Simulation summary

1. HfPt2SSe5, nanosheet, uniaxially strained by +2% along a shortest lattice vector: HSE06@PBE (remark: doubtful) ionization potential 6.0 eV